Computed values

compound; system; functional; remark; result
dissociation of SiClCH3* into SiCH3* and Cl* on Si-terminated hexagonal MoSi2(10-11); -; rev-vdW-DF2; not checked against measurements; reaction energy with each species adsorbed separately -0.48 eV
Ru(10-15): cyclo[C(CH2CH3)(O)CCHCHCH]* → cyclo[C(CH2CH3)(O)CCCHCH]* + H*; -; RPBE//rev-vdW-DF2; -; forward activation barrier from the adsorbed reactant 0.45 eV
Cl-loss channel forming TiH2Cl⁻ in DEA to gaseous TiH2Cl2; -; r2SCAN-D4//ωB97X-D3(BJ); not checked against measurements; Eth (thermochemical, 0 K) 3.12 eV
splitting of surface-bound SiH3SiH2SiH2 into surface-bound SiH3SiH2 and SiH2 on the Si-terminated (210) face of TiSi (b shortest, a longest); -; r2SCAN+rVV10//rev-vdW-DF2; "not checked against measurements; an adsorbate has partly split"; reaction energy with each species adsorbed separately -0.23 eV
intermediate complex in the ligand exchange Ta(CH3O)5 + AlH3 → TaH(CH3O)4 + AlH2(CH3O) in the gas phase; on the singlet surface, new bonds made with the old ones still present; PW6B95-D3(BJ)//ωB97X-D3(BJ); not checked against measurements; ΔH(298 K) relative to separated reactants -172.3 kJ mol⁻¹
germanium-I; diffusion of interstitial As, path: the lowest for long-range travel, charge +1; DFT-PBEsol; "a rival form or path lies close; the same calculation in r2SCAN missed its lab check"; "lowest eigenvalue of the saddle-point elastic dipole tensor relative to the orientation-averaged ground state (positive for lattice expansion) -9.5 eV; middle principal value of the elastic dipole difference between the transition state and the orientational average of the ground state, positive for expansion -0.7 eV; largest principal value of the saddle-point elastic dipole tensor relative to the orientationally averaged ground-state dipole tensor (positive for lattice expansion) 6.9 eV"
gaseous ZnEt2(CO); -; PBE0-D3(BJ); -; "shortest Zn–C bond distance between the central atom and a ligand 1.944 Å; r_max(Zn–C), central atom to ligand 3.067 Å; intrinsic atomic orbital (IAO) charge of the central Zn atom 1.16 e; Bader charge of the central Zn atom 0.81 e"
transition state for the protolysis reaction NbCl5 + (CH3)3CNH2 → Nb((CH3)3CNH)Cl4 + HCl in the gas phase; singlet reaction channel; ωB97X-D3(BJ); -; "Nb-Cl distance (breaking bond) 2.85 Å; Nb-Cl Mayer bond order (breaking bond) 0.46; H-N distance (breaking bond) 1.59 Å; H-N Mayer bond order (breaking bond) 0.14; bond-forming Nb···N distance 2.04 Å; Mayer's bond order for the nascent niobium-nitrogen bond 0.88"